First-principles data

HfSnPtSe6 (space group P3m1) | PBE (remark: doubtful: it includes the strain energy of another functional's geometry) | enthalpy of formation: -0.7 eV per atom
AgCu2Sn (space group F-43m) | r2SCAN | enthalpy of formation: 0.2 eV per atom
Ba3InFeO6 (space group R-3c) | PBE+U | enthalpy of formation: -2.5 eV per atom
HfZrN2 (space group P-3m1), P-3m1 order with 12% unlike pairs | PET-MAD-S 1.6 (machine-learned potential) | enthalpy of formation: -1.9 eV per atom
SnSrZr2O6 (space group Cmmm) | MS2 (remark: doubtful: it includes the strain energy of another functional's geometry) | enthalpy of formation: -3.0 eV per atom
ordered Zr0.125Ti0.875N (space group P2/m) | AM05 (remark: doubtful: it includes the strain energy of another functional's geometry) | enthalpy of formation: -2.0 eV per atom
ZnSnO2 (space group P4mm) | MACE-MPA-0 (machine-learned potential) (remark: doubtful: it includes the strain energy of another functional's geometry) | enthalpy of formation: -1.2 eV per atom
Hf3SnO8 (space group I-42m) | SevenNet-l3i5 (machine-learned potential) | enthalpy of formation: -3.0 eV per atom
ordered Mg0.5Zn0.5O (space group P3m1), P3m1 ordered phase, 17% dissimilar pairs | LAK (remark: doubtful: it includes the strain energy of another functional's geometry) | enthalpy of formation: -2.4 eV per atom
ordered Ge0.25Sn0.75O2 (space group Pmmm) | MACE-MPA-0 (machine-learned potential) (remark: doubtful: it relaxed to a cell whose proportions differ from the given one's by over 8%) | enthalpy of formation: -1.5 eV per atom
SnPbO2 (space group Pmn2_1) | SevenNet-0 (machine-learned potential) (remark: doubtful: it includes the strain energy of another functional's geometry) | enthalpy of formation: -1.2 eV per atom
ordered Ga0.8Al0.2N (space group I-4) | PBE+D3 | enthalpy of formation: -0.9 eV per atom
bismuth monoiodide (space group P6_3/mmc) | r2SCAN+D3(BJ) | enthalpy of formation: 0.4 eV per atom; vs lab value: BiI (C2/m): formation enthalpy -13.33 kcal/mol (298 K)
Rb2Ge2Cl3Br3 (space group P-4m2) | PBEsol | enthalpy of formation: -1.3 eV per atom
CoCuHg2 (space group P4/mmm) | LAK (remark: doubtful: it includes the strain energy of another functional's geometry) | enthalpy of formation: 0.7 eV per atom
Mn3Sn (space group P63/mmc) | PBEsol (remark: doubtful: it includes the strain energy of another functional's geometry) | enthalpy of formation: 0.2 eV per atom